Calculated properties

When Mo4SSe7 (Cm) (-0.8% uniaxial strain along [010]) is calculated with GFN1-xTB (tight binding) (remark: doubtful: it relaxed to a cell whose proportions differ from the given one's by over 8%), the conduction-band effective mass is 1.07 mₑ. We ran GGA-PBE on ordered Hf0.75Ti0.25N (Pm-3m, #221) and found that its theoretical density is 11.81 g/cm³, its ⟨d_NN⟩ is 2.240 Å, its unit-cell edge length a is 4.480 Å and its average Ti-site bond length (6 nearest neighbors) is 2.240 Å. We ran GGA-PBE on Ca2FeMoBi4 (P-4m2) and found that its calculated energy gap is 0.0 eV. When HfNbO8TaV (Cmm2, #35) is calculated with GGA-PBE, the atomic volume is 12 Å³ per atom. We ran r2SCAN meta-GGA on ThPd2Si2 (thorium palladium silicide) (I4/mmm, #139) (+2.4% equibiaxial strain in (001)) (remark: without LO-TO splitting) and found that its highest Γ-point phonon frequency is 407 1/cm. We ran PET-MAD-S 1.6 (machine-learned potential) on Ti2TaHfSi4 (titanium tantalum hafnium silicide) (Pmmm, #47) (+2% equibiaxial strain in (001)) and found that its atomic volume is 16 Å³ per atom. We ran rSCAN on CrMoN2 (P-3m1) and found that its calculated energy gap is 0.0 eV. We ran GGA-PBEsol on ordered Si0.1Ge0.9 (Imm2, #44) ((100) plane strained biaxially by -1.5%, remaining dimensions unchanged) (remark: doubtful) and found that its total energy per atom referenced to zero strain is 6.036 meV per atom.